Calculated properties

* Mg5O6V (C2/m): r²SCAN+U ΔHf -2.9 eV/atom
* Sn3S5 (C2/m): r²SCAN+rVV10 calculated energy gap 1.5 eV
* BBe4LiN4 (R-3m): HSE calculated minimum direct energy gap 4.71 eV
* CdMgSi (F-43m): r²SCAN ΔHf 0.0 eV/atom